First-principles data

SiH(CH3)3* → SiH(CH3)2* + CH3* on Mo(110) precovered with 10.7 F atoms/nm² (surface cell area 1.12 nm²) was studied in rev-vdW-DF2 (remark: this method missed its lab check on clean surfaces' barriers; the layer has a lower arrangement that the search missed; the layer rearranges into a higher form than its reference, and a lower one may exist; only an estimate, as no saddle converged), where its transition-state energy referenced to the vapor-phase reactant equals 0.32 eV. the reaction Ru(cymene)(tmm)* → Ru(cyclo[C(CH(CH3)2)CHCHC(CH2)CHCH])(tmm)* + H* on Ru(0001) precovered with 3.8 NH per nm² (1.59 nm² cell, cymene: p-cymene, tmm: trimethylenemethane) was studied in RPBE//rev-vdW-DF2 (remark: any barrier to entering the layer is left out), where its transition-state energy referenced to the vapor-phase reactant equals 2.23 eV. Within r²SCAN+rVV10//rev-vdW-DF2, the reaction Ir(cod)(Cp)* → Ir(Cp)* + cod* on Ir(211) precovered with 5.5 H per nm² (1.82 nm² cell, cod: 1,5-cyclooctadiene) (remark: the same calculation in rev-vdW-DF2 missed its lab check on clean surfaces' barriers; the barrier may be far too high, as the path may not begin at the reactant's lowest pose; DFT didn't follow the whole path) is found to have a transition-state energy referenced to the vapor-phase reactant of -0.89 eV. Within RPBE//rev-vdW-DF2, the decomposition of surface-bound (CH3)3CNH2 to surface-bound CH3C(CH2)(CH3)NH2 and H on Rh(111) with 6.0 coadsorbed Cl atoms per nm² (surface cell area 1.01 nm²) (remark: the barrier may be too high, as the path starts above the reactants' lowest state; any barrier to entering the layer is left out) is found to have a transition-state energy referenced to the vapor-phase reactant of 1.28 eV.